Task: estimate the r2SCAN result for GGG (Gd3Ga5O12) (Ia-3d, cubic).
Answer: Voigt–Reuss–Hill shear modulus 86.61 GPa, modulus of elasticity (Hill average) 222.8 GPa, elastic stiffness coefficient c11 284.4 GPa, elastic stiffness coefficient c12 118.2 GPa, elastic stiffness coefficient c44 89.02 GPa and maximum spin magnetic moment on a single atom 6.937 Bohr magnetons
As measured, it has a shear modulus of 88.3 GPa (garnet, 298 K, Hill average of single-crystal stiffnesses), a Young's modulus of 225 GPa (garnet, single crystal), a C11 of 287.03 GPa (garnet, single crystal, 293 K), a C12 of 116.01 GPa (garnet, single crystal, 293 K) and a C44 of 90.4 GPa (garnet, single crystal, 293 K).

Q: What does MACE-MPA-0+D3(BJ) (machine-learned potential) give for Sr2TeI2 (R-3m)?
A: The Voigt–Reuss–Hill shear modulus is 9.80 GPa, the modulus of elasticity (Hill average) is 25.48 GPa, the elastic stiffness coefficient c11 is 38.99 GPa, the elastic stiffness coefficient c12 is 12.32 GPa, the elastic stiffness coefficient c13 is 14.18 GPa and the elastic stiffness coefficient c33 is 31.44 GPa.

Q: What does MACE-MPA-0 (machine-learned potential) give for W3CrC2N2 (P-6m2, hexagonal)?
A: The Voigt–Reuss–Hill shear modulus is 176.4 GPa, the modulus of elasticity (Hill average) is 464.7 GPa, the elastic stiffness coefficient c11 is 650.9 GPa, the elastic stiffness coefficient c12 is 312.3 GPa, the elastic stiffness coefficient c13 is 291.0 GPa and the elastic stiffness coefficient c33 is 730.6 GPa.

Task: estimate the SevenNet-l3i5 (machine-learned potential) result for Sn4CuPdNi2 (P-3m1, trigonal).
Answer: Voigt–Reuss–Hill shear modulus 19.34 GPa, modulus of elasticity (Hill average) 54.42 GPa, elastic stiffness coefficient c11 112.0 GPa, elastic stiffness coefficient c12 98.33 GPa, elastic stiffness coefficient c13 75.33 GPa and elastic stiffness coefficient c33 154.7 GPa

Task: estimate the PET-OMAD-S (machine-learned potential) result for WY6S12 (R-3, rhombohedral).
Answer: Voigt–Reuss–Hill shear modulus 26.41 GPa, modulus of elasticity (Hill average) 69.60 GPa, elastic stiffness coefficient c11 104.5 GPa, elastic stiffness coefficient c12 58.54 GPa, elastic stiffness coefficient c13 41.67 GPa and elastic stiffness coefficient c33 86.98 GPa

Q: What does MACE-MPA-0 (machine-learned potential) give for Al4Ir3Pt (Im-3m, cubic) (remark: doubtful: the cell is unstable against strain in DFT)?
A: The Voigt–Reuss–Hill shear modulus is 53.48 GPa, the modulus of elasticity (Hill average) is 149.4 GPa, the elastic stiffness coefficient c11 is 262.9 GPa, the elastic stiffness coefficient c12 is 229.5 GPa, the elastic stiffness coefficient c44 is 110.4 GPa and the Hill-averaged Poisson ratio is 0.397.

Q: What does EAM (force field) give for Al7Ni5 (Amm2, orthorhombic) (remark: doubtful: it relaxed to a cell whose proportions differ from the given one's by over 8%)?
A: The Voigt–Reuss–Hill shear modulus is 29.71 GPa, the modulus of elasticity (Hill average) is 79.09 GPa, the Hill-averaged Poisson ratio is 0.331, the polycrystalline longitudinal elastic wave velocity v_l is 5.046 km s⁻¹, the polycrystalline transverse sound velocity is 2.536 km s⁻¹ and the Debye temperature derived from elastic moduli is 347.6 K.

Task: estimate the PET-OMat-S (machine-learned potential) result for CrV2TiN4 (R3m, rhombohedral).
Answer: Voigt–Reuss–Hill shear modulus 123.2 GPa, modulus of elasticity (Hill average) 319.7 GPa, elastic stiffness coefficient c11 426.2 GPa, elastic stiffness coefficient c12 167.0 GPa, elastic stiffness coefficient c13 212.1 GPa and elastic stiffness coefficient c33 337.1 GPa